[HSE06-D3(BJ)//r2SCAN+rVV10] OH-terminated amorphous SiO₂ (4.1 OH nm⁻²), reaction O-H* + O-BF2* → (O)2BF* + HF (later ligand exchange; following O-H* + BF3 → O-BF2* + HF; the grafted B is bonded to one O and one OH of the surface), periodic cell with a 1.45 nm² cross section (remark: not checked against measurements; one patch of a glass that a learned potential made): reaction energy (to the separated products) = 0.75 eV, reaction energy (to the separated products, at the best site found) = 0.55 eV, reaction energy (to the adsorbed products, before desorption) = 0.51 eV, desorption energy of the gaseous product = 0.25 eV
[optB88-vdW//rev-vdW-DF2] Si₃H₈* → SiH₃SiHSiH₃* + H* on NiSi(111) (Ni/Si-terminated) with 1.9 nm⁻² of preadsorbed acetylacetonate, 1.54 nm² cell, acac: acetylacetonate (remark: not checked against measurements; an adsorbed state may be short-lived): reaction energy (each species adsorbed separately) = -1.05 eV
[rev-vdW-DF2] reaction Al(N(CH₃)₂)2* → Al(N(CH₃)₂)* + N(CH₃)₂* on Al-terminated Ni₂Al₃(101̄1) (remark: this method puts whole depositions too far uphill): reaction energy (each species adsorbed separately) = -0.12 eV
[RPBE//rev-vdW-DF2] the reaction Cu(P(CH3)3)(acac)* → Cu(acac)* + P(CH3)3* on Al/Cu-terminated θ-CuAl2(101), acac: acetylacetonate (remark: this method puts whole depositions too far uphill): reaction energy (each species adsorbed separately) = -0.69 eV
[RPBE//rev-vdW-DF2] HCOOH* → CHOH* + O* on Cp-precovered Rh(211) (1.7 Cp/nm²), simulation cell of 1.78 nm² in the surface plane (remark: not checked against measurements; the search may have missed a lower arrangement of the layer): reaction energy (each species adsorbed separately) = -0.26 eV
[r2SCAN+rVV10] MgF₂(110) surface, ligand transfer F* + In(CH3)3 → CH3* + InF(CH3)2, which hands CH3 to a top Mg atom (originally bonded to 5 F), lateral cell area of 1.58 nm² (remark: not checked against measurements; the ligand ends on another atom): reaction energy (from the separated reactants to the separated products) = 1.68 eV
[r2SCAN+rVV10//rev-vdW-DF2] SiH₃Cl* dissociation to SiH₂Cl* + H* on the (111) face of Si-terminated CoSi₂ carrying 6.3 CH₂CHCH₂ per nm², simulation cell of 1.12 nm² in the surface plane (remark: not checked against measurements; the surface itself rearranges; the layer rearranges into a higher form than its reference, and a lower one may exist; the search may have missed a lower arrangement of the layer): reaction energy (each species adsorbed separately) = 0.45 eV
[rev-vdW-DF2//r2SCAN+rVV10] ScF₃(100) at its fivefold site, ligand transfer F* + AlCl(CH3)2 → CH3* + AlFCl(CH3), which hands CH3 to a top Sc atom (originally bonded to 5 F; already with 1 CH3 in place of as many F), lateral cell area of 1.62 nm² (remark: not checked against measurements; a state may be metastable): reaction energy (from the separated reactants to the separated products, in the surface's lowest form found) = 1.31 eV
[optB88-vdW//rev-vdW-DF2] AlI₃(ads) → AlI₂(ads) + I(ads) on Al/Cu-terminated η2-CuAl(001) in the b < c < a axis setting (remark: this method puts whole depositions too far uphill): reaction energy (each species adsorbed separately) = -0.06 eV
[RPBE//rev-vdW-DF2] CCHCHCC* → CCHCHC* + C* on Al/Ru-terminated RuAl(110) (remark: not checked against measurements): reaction energy (each species adsorbed separately) = -0.17 eV
[r2SCAN+rVV10//rev-vdW-DF2] elementary step Ir(cyclo[CCH₂CH₂CHCHCH₂CH₂CH])(ads) → Ir(ads) + cyclo[CCH₂CH₂CHCHCH₂CH₂CH](ads) on the Ir(100) surface (remark: this method puts whole depositions too far uphill): reaction energy (each species adsorbed separately) = 0.46 eV
[PBE0-D3(BJ) on r2SCAN+rVV10 geometries] amorphous TiSi2O6, reaction Si-O + H2O → Si-OH + H-O of one molecule with one Si-O bond, at one 1.64 Å bond picked for a low product, with the attacked Si bonded to 4 O, and the leaving O to 1 Si and 1 Ti at an angle of 140° to the bond (remark: the same calculation in r2SCAN+rVV10 missed its lab check on reaction energies; a learned potential made the glass; the search is unsure in glasses with a metal): reaction energy (from the free gas and the empty glass, negative if favourable) = -1.14 eV
[r2SCAN+rVV10] uncovered Al(111) surface, reaction C5H5* → C5H4* + H* (ligand's decomposition on a metal; following CpH → C5H5* + H), 1.10 nm² slab cell (remark: not checked against measurements): reaction energy = 0.83 eV, reaction energy (to the product, at the best site found) = 0.73 eV
[r2SCAN+rVV10//rev-vdW-DF2] the reaction CH3CHCH* → CH3CCH* + H* on Al-terminated D023-ZrAl3(110) (remark: not checked against measurements): reaction energy (each species adsorbed separately) = -0.15 eV
[rev-vdW-DF2 on r2SCAN+rVV10 geometries] amorphous Y2Si2O7, reaction Y-O + NH3 → Y-NH2 + H-O of one molecule with one Y-O bond, at one 2.37 Å bond picked as typical, with the attacked Y bonded to 7 O, and the leaving O to 1 Si and 2 Y at angles of 87° and 129° to the bond (remark: the same calculation in r2SCAN+rVV10 missed its lab check on reaction energies; a learned potential made the glass; other bonds change too; the search is unsure in glasses with a metal; the attacked bond doesn't fully break): reaction energy (from the free gas and the empty glass, negative if favourable) = 2.06 eV
[r2SCAN+rVV10//rev-vdW-DF2] process Mo(NH₃)I₃(a) → Mo(NH₂)(HI)I₂(a) on a β-Mo₂N(001) slab terminated by Mo/N (remark: this method puts whole depositions too far uphill; may include the slab's own magnetism; close to its periodic image, so may depend on the cell's size): reaction energy (each species adsorbed separately) = 1.13 eV
[optB88-vdW//rev-vdW-DF2] reaction SiH₃* → SiH₂* + H* on Ru/Si-terminated CsCl-type RuSi(110) precovered with 14.4 Si per nm², simulation cell of 0.97 nm² in the surface plane (remark: not checked against measurements; the surface itself rearranges): reaction energy (each species adsorbed separately) = -0.15 eV
[ωB97M-V//r2SCAN+rVV10] Ge(110) with one F bonded to every outermost Ge atom, etch step (*Ge)(*GeF)GeF2 + Cl2(g) → (*Ge)GeClF2 + *GeClF (Cl2 breaking the Ge-Ge chain bond; once the site has reacted with 1 F2), lateral cell area of 1.36 nm² (remark: not checked against measurements): reaction energy (from the separated reactants to the product) = -2.90 eV
[RPBE//rev-vdW-DF2] reaction Ni(tmeda)* → Ni* + tmeda* on Si-terminated NiSi2(111) precovered with 15.6 Ni per nm², 1.15 nm² cell, tmeda: tetramethylethylenediamine (remark: this method puts whole depositions too far uphill): reaction energy (each species adsorbed separately) = 0.09 eV
[r2SCAN+rVV10] As₂Se₃ in non-crystalline form, reaction As-Se + H2 → As-H + H-Se of one molecule with one As-Se bond, local geometry of one site selected for a low transition state: As–Se 2.67 Å, As–Se–As 108°, 3 Se nearest neighbours at the attacked As, 2 As at the leaving Se (remark: this method missed its lab check on reaction energies; a learned potential made the glass): reaction energy (from the free gas and the empty glass, negative if favourable) = 0.63 eV
[RPBE//rev-vdW-DF2] AlH(CH₃)₂* dissociation to Al(CH₃)₂* and H* on the Al/Ir-terminated IrAl(110) surface at a preadsorbed CH₃ coverage of 7.8 nm⁻², simulation cell of 1.02 nm² in the surface plane (remark: this method puts whole depositions too far uphill; an adsorbed state may be short-lived): reaction energy (each species adsorbed separately) = 0.29 eV
[HSE06-D3(BJ)//r2SCAN+rVV10] mono-F-terminated Si(100)-(2×1) (one F bonded to each dimer atom), etch step F(g) → F (on its neighbour Si), with the surface's Si-Si parted (the first reaction of F• near the C-Si back bond of (*Si)CF3; once the site has reacted with 2 F2; C in place of the reacting Si atom), lateral cell area of 1.18 nm² (remark: not checked against measurements): reaction energy (from the separated reactants to the product) = -3.31 eV
[rev-vdW-DF2] bond cleavage in SiBrCH₃* to yield CH₃* and SiBr* on the Si-terminated HfSi(210) slab (bulk cell with b < c < a) (remark: not checked against measurements): reaction energy (each species adsorbed separately) = 0.74 eV
[rev-vdW-DF2] elementary step HCOOH* → CHOH* + O* on F-covered Mo(321) with 10.8 preadsorbed F atoms per nm², simulation cell of 1.11 nm² in the surface plane (remark: not checked against measurements): reaction energy (each species adsorbed separately) = -0.64 eV
[rev-vdW-DF2 on r2SCAN+rVV10 geometries] amorphous HfAl2O5, reaction Hf-O + NH3 → Hf-NH2 + H-O of one molecule with one Hf-O bond, lowest found in a search over such bonds (remark: the same calculation in r2SCAN+rVV10 missed its lab check on reaction energies; a learned potential made the glass; the search is unsure in glasses with a metal): reaction energy (from the free gas and the empty glass, negative if favourable) = -0.24 eV
[r2SCAN+rVV10//rev-vdW-DF2] the reaction AlClF* → AlCl* + F* on Al-terminated NiAl(100) (remark: this method puts whole depositions too far uphill): reaction energy (each species adsorbed separately) = -0.40 eV
[rev-vdW-DF2 on r2SCAN+rVV10 geometries] GeSe in non-crystalline form, reaction Ge-Ge + CH3OH → Ge-OCH3 + H-Ge of one molecule with one Ge-Ge bond, average of 3 typical bonds (remark: the same calculation in r2SCAN+rVV10 missed its lab check on reaction energies; a learned potential made the glass; many such bonds gave no path; at some sites the attacked bond doesn't fully break; at some sites it includes a lasting rearrangement of the glass): reaction energy (from the free gas and the empty glass, negative if favourable) = 1.28 eV
[PBE0-D3(BJ) on r2SCAN+rVV10 geometries] ZnSnO₃ in non-crystalline form, reaction Zn-O + HCl → Zn-Cl + H-O of one molecule with one Zn-O bond, one Zn–O bond (2.01 Å, chosen for a low saddle-point energy), Zn under attack 4-fold coordinated by O, leaving O shared by 2 Sn and 1 Zn at 98° and 132° to the bond (remark: the same calculation in r2SCAN+rVV10 missed its lab check on reaction energies; a learned potential made the glass; other bonds change too; the search is unsure in glasses with a metal; the molecule falls apart with no barrier; includes a lasting rearrangement of the glass): reaction energy (from the free gas and the empty glass, negative if favourable) = -0.13 eV
[r2SCAN on r2SCAN+rVV10 geometries] hydrogenated amorphous carbon (a-C:H) with 36% H (modelled as C96H54), reaction C=C + HCl → C(Cl)-CH of one molecule with one C=C bond, mean over 3 typical bonds (remark: the same calculation in r2SCAN+rVV10 missed its lab check on reaction energies; the glass is a bond-switching model): reaction energy (from the free gas and the empty glass, negative if favourable) = 1.46 eV
[RPBE//r2SCAN+rVV10] OH/H₂O-terminated AlN(0001) (3:1 ratio, all topmost Al sites occupied), etch step *Al + *OH + HI(g) → *Al-I + H2O(g) (HI turning OH into H2O), periodic slab with a lateral area of 1.00 nm² (remark: not checked against measurements; other bonds change too; the polar slab has an unscreened field; the surface is metastable, as it has a lower form): reaction energy (from the separated reactants to the separated products) = 0.22 eV
[RPBE//r2SCAN+rVV10] uncovered Nb(110) surface, reaction SiH2Cl2 → SiH2Cl* + Cl* (dissociative adsorption), 1.23 nm² slab cell (remark: not checked against measurements; other bonds change too): reaction energy (from the separated reactants to the product) = -3.93 eV
[RPBE//rev-vdW-DF2] dissociation of adsorbed SiH₂Br into SiHBr* and H* on Si-terminated Mo₅Si₃(110) (remark: not checked against measurements): reaction energy (each species adsorbed separately) = -0.06 eV